Calculated properties

Compound & Symmetry & Method & Calculated band gap [eV] & experiment \\
\hline
BaMoO4 & Pna21 & r2SCAN+U & 4.87 & BaMoO4 (scheelite, I41/a): optical gap = 4.5 eV (powder, ball-milled 5 h at 500 rpm, crystallite size 24 nm, UV-Vis absorption) \\